Calculated properties

Task: estimate the GGA-PBE result for gallium substituting for lead (site 2 of 4) in PbSiC2 [P3m1] (x_Ga = 25%).
Answer: a 3.343 angstrom

Task: estimate the r²SCAN+SOC result for a neutral copper-site vacancy in IrCuAl4 [R-3m] (24-atom supercell).
Answer: density of states within about 0.4 eV of the Fermi energy 0.350 states/eV per atom

Q: What does PET-OMat-S (machine-learned potential) give for a neutral La vacancy in rock-salt LaSe [Fm-3m] (32-atom cell, Se-rich)?
A: The energy of formation is -2.1 eV.

Q: What does r²SCAN+D3(BJ) give for Sc4Sb3AsSe8Te4 [R3m]?
A: The hole conductivity effective mass (directional harmonic mean) is 0.265 m₀ and the enthalpy of mixing ΔH_mix from the R3m end members ScSbSe2Te and ScAsSe2Te is -1.480 meV per atom.